First-principles data

| Formula | Symmetry | Functional | Calculated electronic band gap [eV] |
|---|---|---|---|
| ScZrNi2Sn2 | R3m | r2SCAN meta-GGA | 0.0 |